First-principles data

| compound | system | functional | remark | result |
|---|---|---|---|---|
| *CHOH → *COH + *H over Ir(100) | - | harmonic transition-state theory on rev-vdW-DF2 | this method missed its lab check on barriers | lg(k_fwd/s⁻¹) at 200 °C 8.2; lg(k_fwd/s⁻¹) at 300 °C 9.0; lg(k_fwd/s⁻¹) at 400 °C 9.6; base-10 logarithm of the per-site reverse rate constant in s⁻¹ at 300 °C and unit coverages 2.2 |
| reaction Ni(acac)* + H* → Ni* + Hacac* on Al-terminated Ni2Al3(10-11) | Hacac: acetylacetone (enol), acac: acetylacetonate | harmonic transition-state theory on optB88-vdW//rev-vdW-DF2 | the same calculation in rev-vdW-DF2 missed its lab check on barriers; the barrier may be far too high, as the path may not begin at the reactant's lowest pose; only an estimate, as no saddle converged | log10 of the forward rate coefficient in s⁻¹ per surface site at 200 °C, for unit coverages of the reactants -8.9; log10 of the forward rate coefficient in s⁻¹ per surface site at 300 °C, for unit coverages of the reactants -5.1; log10 of the forward rate coefficient in s⁻¹ per surface site at 400 °C, for unit coverages of the reactants -2.4; base-10 logarithm of the per-site reverse rate constant in s⁻¹ at 300 °C and unit coverages 3.9 |